First-principles data

Ti2CN in I41/amd, Bi migration by the vacancy mechanism, an ordered alloy, on Ti's site, paired with a vacancy of Ti
functional: r²SCAN
remark: this method missed its lab check
activation energy of diffusion at a fixed vacancy concentration: 3.82 eV

cubic ScAl in Pm-3m, vacancy-mediated migration of Ir, on the Al sublattice, in a pair with one Al vacancy
functional: RPBE on r2SCAN geometries
remark: the same calculation in r2SCAN missed its lab check; the whole cell distorts, so it may depend on the cell's size; an upper bound
activation energy of diffusion at a fixed vacancy concentration: 2.25 eV